Computed values

| Crystal | Symmetry | Case | Functional | Remark | Result |
|---|---|---|---|---|---|
| zincblende GaAs | - | interstitial Ru atom, in its lowest form at each charge | r2SCAN | - | relaxation volume in charge state 0 9.7 Å^3; slope of the defect formation energy versus biaxial strain in the (001) plane (tensile positive) for charge state 0 -50 meV/%; strain derivative of the defect formation energy under uniaxial tension along [110], charge state 0 -25 meV/% |
| wurtzite ZnO | P6_3mc | interstitial Cu atom, in the lowest form on its migration path | HSE06 | a rival form or path lies close; not checked against measurements | ΔV_rel (q = +1, EF = EV) 16.2 Å^3; trace of the relaxation volume tensor for q = +1, EF at the CBM 18.8 Å^3 |
| wurtzite AlN | P63mc | B on Al's site next to Mg on Al's site, in its lowest form at each charge | DD-r²SCAN | not checked against measurements | ΔV_rel (q = -1, EF = EV) -5.1 Å^3; trace of the relaxation volume tensor for q = -1, EF at the CBM -12.1 Å^3; ∂E^f/∂ε_biax, (001) plane, tensile ε > 0, q = -1, EF = VBM -22 meV/%; lowest slope of formation energy vs. tensile strain among defect orientations, uniaxial stress along [100], charge -1, Fermi level at the valence band maximum -22 meV/%; strain coefficient of the formation energy (tension positive) for uniaxial loading along [100] with free lateral relaxation, most positive over orientations, charge -1, Fermi level at EV 4 meV/% |
| θ-CuAl2 | I4/mcm | P incorporated on the Cu sublattice | r2SCAN | not checked against measurements | defect relaxation volume 3.8 Å^3; formation energy sensitivity to equibiaxial tensile strain in the (001) plane, ∂E_form/∂ε 29 meV/%; formation energy change per unit tensile strain under [100] uniaxial stress 9 meV/% |